Calculations on a neutral In vacancy (site 2 of 4) in In7GaP4As4 (Pmm2) (32-atom cell, from the pure elements) with LDA (remark: doubtful: it includes the strain energy of another functional's geometry) yield a ΔE$_f$ of 3.58 eV. Calculations on Hf2VS3Se3 (Cm) with HSE12s yield a calculated energy gap of 0.00 eV. With r²SCAN, we obtain for tetragonal TiZr$_2$HfN$_4$ (I$\bar{4}$m2) an a-axis lattice constant of 4.502 angstrom and a cell parameter along the c axis of 8.980 angstrom. With HSE06, we obtain for a neutral H interstitial in Ge7Si4C (Cm) (36-atom cell, from the pure elements) (remark: doubtful: it includes the strain energy of another functional's geometry) a ΔE$_f$ of -0.62 eV. With HSE06, we obtain for the (001) surface of BaIrIn2 (Cmcm) (8.1 Å film) a calculated energy gap of 0.00 eV. With PET-MAD-S 1.6 (machine-learned potential), we obtain for Pb substituting for Al in MgV4AlC2 (P-6m2) (1 in 4) a substitution energy of 1.53 eV. With PBEsol, we obtain for rhombohedral Ni$_3$PtCo$_2$(0001) (R$\bar{3}$m) (thickness t = 6.2 Å) a magnetization M of 1.05 μB/atom. When Cu2O (Pn-3m) is measured, the ionisation energy is 5.15 eV (photoemission threshold). Calculations on tetragonal Cu$_2$O(100) (P4$_3$2$_1$2) (thickness t = 3.7 Å) with r²SCAN (remark: doubtful: a label or description may not fit the structure that was computed) yield an ionisation energy of 5.23 eV. With r²SCAN, we obtain for a neutral vacancy on the Ga sublattice (VGa) in monoclinic GaIr$_2$YCa (C2) (35 atoms per supercell) a DOS within ~0.4 eV of E$_F$ of 0.438 states/eV per atom. With r2SCAN+rVV10+SOC, we obtain for a Zn-on-Ag substitution (ZnAg) (6-fold site) in triclinic Bi$_2$Ag$_2$Ba (P$\bar{1}$) (1-in-12 replacement) a DOS within ~0.4 eV of E$_F$ of 0.249 states/eV per atom. Calculations on rhombohedral NbCuSe$_3$ (R$\bar{3}$) with r²SCAN yield an enthalpy of formation of -0.58 eV atom⁻¹. Calculations on monoclinic HgAg$_2$GeS$_3$Se(010) (Cm) (thickness t = 15.9 Å) with LDA yield a calculated smallest valence-to-conduction band gap at the same k-point of 0.644 eV. Calculations on a neutral vacancy on the Se sublattice (VSe) (next to 1 Mo and 2 Nb) in a sheet of Mo$_2$NbSe$_6$ (27 atoms per supercell) with HSE06+SOC (remark: doubtful) yield a conduction band minimum below the vacuum level of 5.25 eV. Calculations on a Cd-on-Zr substitution (CdZr) in tetragonal ZrCo$_2$Si$_2$ (I4/mmm) (1-in-5 replacement) with r²SCAN yield a DOS within ~0.4 eV of E$_F$ of 0.479 states/eV per atom. With PBEsol, we obtain for tetragonal ZnPdF$_4$ (I$\bar{4}$) an a-axis lattice constant of 6.509 angstrom and a cell parameter along the c axis of 4.382 angstrom. With LDA, we obtain for rhombohedral NiPtHf$_2$Si$_2$(11$\bar{2}$0) (R3m) (thickness t = 4.2 Å) a conduction band minimum below the vacuum level of 4.06 eV.